DFT results

Ca2MgTeO6 [P21/c, no. 14] / DFT-PBEsol / atomic volume 11.7 Å^3/atom
Cmcm Pd3Te2 (010)/F-43m ZnS (100) stack, coincidence cell 2 / r2SCAN+rVV10 (remark: this method failed a lab check: work of separation) / ideal work of separation (W_sep) 1.12 J/m^2
Fm-3m LiI(110) on F-43m LuNiSb(110), fit 3 / r2SCAN+rVV10 with HSE06 band edges / band offset VBM(LiI) − VBM(LuNiSb) -3.27 eV / band offset CBM(LiI) − CBM(LuNiSb) 1.35 eV
Im-3m Mo (111)/Pnma GeSe (100) stack / r2SCAN+rVV10 (remark: this method failed a lab check: work of separation) / ideal work of separation (W_sep) 2.83 J/m^2
junction between InAs and AlAs1−xSbx (x = 0.4375) on InAs(001) / HSE06 with spin–orbit coupling / band offset CBM(AlAs0.5625Sb0.4375) − CBM(InAs) 1.01 eV / band offset VBM(InAs) − VBM(AlAs0.5625Sb0.4375) -0.0152 eV / calculated band gap of InAs 0.300 eV / calculated band gap of AlAs0.5625Sb0.4375 1.29 eV
I41md NbP (001) on top of Fd-3m Si (100), coincidence cell 3 / r2SCAN+rVV10 with HSE06 band edges (remark: this method failed a lab check: a barrier's change between two metals on one substrate) / Schottky barrier to the conduction band 0.563 eV / Schottky barrier to the valence band 0.552 eV
P6422 TaSi2 (10-10) on top of Fm-3m CaF2 (110) / r2SCAN+rVV10 with HSE06 band edges (remark: this method failed a lab check: a barrier's change between two metals on one substrate) / Schottky barrier to the conduction band 2.57 eV / Schottky barrier to the valence band 6.92 eV
P-3m1 SnSe2 (0001)/I41/amd ScPO4 (100) / r2SCAN+rVV10 with HSE06 band edges / band offset VBM(SnSe2) − VBM(ScPO4) 2.72 eV / band offset CBM(SnSe2) − CBM(ScPO4) -2.72 eV
Fm-3m LuS (100) on top of Pm-3m SrTiO3 (100) / r2SCAN+rVV10 with HSE06 band edges (remark: this method failed a lab check: a barrier's change between two metals on one substrate) / Schottky barrier to the conduction band 0.0345 eV / Schottky barrier to the valence band 3.30 eV
Fm-3m ZrN (100)/F-43m DyNiSb (100) stack / r2SCAN+rVV10 / shortest interfacial contact distance 1.91 Å / interfacial dipole energy -1.26 eV
P63/mmc MoS2 (0001)/P-3m1 HfS2 (0001) / r2SCAN+rVV10 with HSE06 band edges / band offset VBM(MoS2) − VBM(HfS2) 1.12 eV / band offset CBM(MoS2) − CBM(HfS2) 0.716 eV
C2/c Pd5B2 (100) on top of F-43m BeTe (110) / r2SCAN+rVV10 with HSE06 band edges (remark: this method failed a lab check: a barrier's change between two metals on one substrate) / Schottky barrier to the conduction band 1.53 eV / Schottky barrier to the valence band 0.856 eV